Within LAK on r2SCAN geometries, an O atom (bonded to 1 In, 1 Ga and 1 Zn; 3.41 Å from the defect) at interstitial H (charge -1; as a hydroxyl; nearest metals Zn at 2.4 Å, Ga at 2.4 Å, Zn at 2.7 Å, In at 3.1 Å and In at 3.3 Å) in am-InGaZnO4 (remark: such values missed their lab check; a learned potential made the glass; metals trap two of the electrons, and in HSE06 such forms are almost never as stable as charge +1; includes a lasting rearrangement of the glass) is found to have a ¹⁷O C_Q of 3.63 MHz.